{"compound": "LaNiAs", "space_group": "I4_1md", "method": "LDA (VWN)", "density of states within about 0.2 eV of the Fermi level [states/eV per atom]": 0.561}
{"compound": "Hf2TiS2Se4", "space_group": "P3m1", "system": "-4.5% biaxial strain in the (0001) plane, other dimensions held", "method": "r²SCAN+rVV10", "density of states within about 0.2 eV of the Fermi level [states/eV per atom]": 0.152}
{"compound": "CuSiSO2", "space_group": "Pmc21", "system": "at 4 GPa", "method": "r²SCAN+rVV10", "density of states within about 0.2 eV of the Fermi level [states/eV per atom]": 0.290, "spin polarisation near the Fermi level [%]": -71.24, "largest spin moment on one atom [μB]": 0.270}
{"compound": "Cr8N", "space_group": "Fm-3m", "method": "PBEsol", "density of states within about 0.2 eV of the Fermi level [states/eV per atom]": 1.463}
{"compound": "Ba2YS3", "space_group": "P-3m1", "method": "LDA", "density of states within about 0.2 eV of the Fermi level [states/eV per atom]": 0.281}
{"compound": "ZrPdIn5", "space_group": "P4/mmm", "method": "PBEsol", "density of states within about 0.2 eV of the Fermi level [states/eV per atom]": 0.426, "shear modulus (Hill average) [GPa]": 25.15, "Young's modulus (Hill average) [GPa]": 68.76, "elastic constant C11 [GPa]": 121.9, "elastic constant C12 [GPa]": 56.71, "elastic constant C13 [GPa]": 74.50}
{"compound": "A15 Cr3Pt", "space_group": "Pm-3n", "method": "LDA", "density of states within about 0.2 eV of the Fermi level [states/eV per atom]": 1.423}
{"compound": "Cu2CdPbO2Te2", "space_group": "Fmm2", "system": "at 2 GPa", "method": "HSE06", "density of states within about 0.2 eV of the Fermi level [states/eV per atom]": 0.192}
{"compound": "TiWSi", "space_group": "P4/nmm", "system": "lattice fixed to that of TiVSi", "method": "r2SCAN", "density of states within about 0.2 eV of the Fermi level [states/eV per atom]": 0.505}
{"compound": "TaVMoCu", "space_group": "F-43m", "method": "SCAN", "density of states within about 0.2 eV of the Fermi level [states/eV per atom]": 0.608, "mean Fermi velocity [10⁵ m/s]": 3.129, "spin polarisation near the Fermi level [%]": -36.82, "largest spin moment on one atom [μB]": 1.205}
{"compound": "Ti2SnS5Se", "space_group": "P3m1", "method": "LDA", "density of states within about 0.2 eV of the Fermi level [states/eV per atom]": 0.142}
{"compound": "Fe4HfSi3", "space_group": "P4/mmm", "method": "optB88-vdW", "remark": "doubtful: the average over energy may be far from the value at the Fermi level itself, and can even change the other way", "density of states within about 0.2 eV of the Fermi level [states/eV per atom]": 0.390}
{"compound": "Mg5Zn", "space_group": "P-6m2", "method": "PBEsol", "density of states within about 0.2 eV of the Fermi level [states/eV per atom]": 0.398, "Drude plasma energy (mean over directions) [eV]": 6.918, "Drude plasma energy (in the basal plane) [eV]": 6.690, "Drude plasma energy (along c) [eV]": 7.351, "resistivity times mean free path, ρλ (mean over directions) [10⁻¹⁶ Ω m²]": 10.99, "resistivity times mean free path, ρλ (in the basal plane) [10⁻¹⁶ Ω m²]": 11.41}
{"compound": "ordered Ta0.5Nb1.5Se", "space_group": "P4mm", "system": "-3% (001) biaxial strain", "method": "vdW-DF-cx", "density of states within about 0.2 eV of the Fermi level [states/eV per atom]": 0.770, "energy relative to the unstrained cell [meV/atom]": 35.06, "mean in-plane stress, positive in tension [GPa]": -9.516}
{"compound": "In", "space_group": "I4/mmm", "method": "HSE06", "density of states within about 0.2 eV of the Fermi level [states/eV per atom]": 0.372, "mean Fermi velocity [10⁵ m/s]": 17.97}
{"compound": "ZrNbCSi", "space_group": "P-3m1", "system": "lattice fixed to that of ZrNbCGe", "method": "SG4", "density of states within about 0.2 eV of the Fermi level [states/eV per atom]": 0.376}
{"compound": "MgZrZn", "space_group": "P4/nmm", "system": "+3.6% biaxial strain in the (001) plane", "method": "HSE12s", "density of states within about 0.2 eV of the Fermi level [states/eV per atom]": 0.572, "energy relative to the unstrained cell [meV/atom]": 2.002, "mean in-plane stress, positive in tension [GPa]": -0.571}
{"compound": "hcp elemental magnesium", "space_group": "P6_3/mmc", "system": "uniaxial [11-20] strain of -3.6%", "method": "MS-B86bl", "density of states within about 0.2 eV of the Fermi level [states/eV per atom]": 0.382, "mean Fermi velocity [10⁵ m/s]": 9.331, "Drude plasma energy (mean over directions) [eV]": 7.218, "resistivity times mean free path, ρλ (mean over directions) [10⁻¹⁶ Ω m²]": 10.76, "uniaxial stress, positive in tension [GPa]": -2.002}
{"compound": "TiSn2", "space_group": "Fddd", "method": "LDA (VWN)", "density of states within about 0.2 eV of the Fermi level [states/eV per atom]": 0.458}
{"compound": "CaIn2Ge2", "space_group": "P-3m1", "method": "OFR2", "density of states within about 0.2 eV of the Fermi level [states/eV per atom]": 0.119}
{"compound": "ordered Mg0.5Zn0.5Zr", "space_group": "P4/mmm", "method": "HSE06", "density of states within about 0.2 eV of the Fermi level [states/eV per atom]": 0.625, "shear modulus (Hill average) [GPa]": 25.44, "Young's modulus (Hill average) [GPa]": 69.38, "elastic constant C11 [GPa]": 144.5, "elastic constant C12 [GPa]": 34.50, "elastic constant C13 [GPa]": 79.85}
{"compound": "copper monoxide (CuO)", "space_group": "P4_2/mmc", "system": "-2.4% strain along the [100] axis, no transverse cell relaxation", "method": "rSCAN", "density of states within about 0.2 eV of the Fermi level [states/eV per atom]": 0.553, "mean Fermi velocity [10⁵ m/s]": 2.968}
{"compound": "HfZr2Se3Te3", "space_group": "P3m1", "system": "at 4.5 GPa", "method": "rev-vdW-DF2", "density of states within about 0.2 eV of the Fermi level [states/eV per atom]": 0.280}
{"compound": "TiIrCoAl", "space_group": "F-43m", "method": "MS-PBEl", "density of states within about 0.2 eV of the Fermi level [states/eV per atom]": 0.268, "mean Fermi velocity [10⁵ m/s]": 4.610, "spin polarisation near the Fermi level [%]": 99.97, "largest spin moment on one atom [μB]": 1.253}
{"compound": "YO2", "space_group": "P-1", "method": "optB88-vdW", "density of states within about 0.2 eV of the Fermi level [states/eV per atom]": 0.592}
{"compound": "ordered Ge0.25Sn0.625Si0.125", "space_group": "Cmm2", "system": "-1.5% (001) biaxial strain", "method": "MS2", "density of states within about 0.2 eV of the Fermi level [states/eV per atom]": 0.074}
{"compound": "HfZrTiN3", "space_group": "P3m1", "method": "LDA", "density of states within about 0.2 eV of the Fermi level [states/eV per atom]": 0.352}
{"compound": "PtPd2Au", "space_group": "P4/mmm", "method": "r²SCAN-L", "density of states within about 0.2 eV of the Fermi level [states/eV per atom]": 1.200, "mean Fermi velocity [10⁵ m/s]": 3.228}
{"compound": "W3Al4", "space_group": "I4/mmm", "system": "lattice fixed to that of W3Si4", "method": "HSE06", "density of states within about 0.2 eV of the Fermi level [states/eV per atom]": 0.487}
{"compound": "Y2SiTe", "space_group": "P4/mmm", "method": "LDA", "density of states within about 0.2 eV of the Fermi level [states/eV per atom]": 0.269, "mean Fermi velocity [10⁵ m/s]": 5.009, "shear modulus (Hill average) [GPa]": 40.22, "Young's modulus (Hill average) [GPa]": 102.8, "elastic constant C11 [GPa]": 122.4, "elastic constant C12 [GPa]": 88.67}
{"compound": "YZn2Al", "space_group": "R-3m", "system": "on the lattice of YPd2Al", "method": "HSEsol", "density of states within about 0.2 eV of the Fermi level [states/eV per atom]": 0.369, "mean Fermi velocity [10⁵ m/s]": 7.247}
{"compound": "LuCuSi", "space_group": "P63/mmc", "method": "HSE06", "density of states within about 0.2 eV of the Fermi level [states/eV per atom]": 0.221}